Calculated properties

compound	symmetry	case	theory	result
ScMnPd₆	#123	-	LDA	N(E) within ~0.2 eV of E_F 0.856 states/eV per atom; spin polarisation near the Fermi level 5.81 %; G_Hill 74.97 GPa; Young's modulus E in the Hill approximation 199.2 GPa; C11 252.8 GPa; C12 163.3 GPa
KOsOBr₄	#12	[001] axis strained uniaxially by -0.8%	MS-PBEl	N(E) within ~0.2 eV of E_F 0.942 states/eV per atom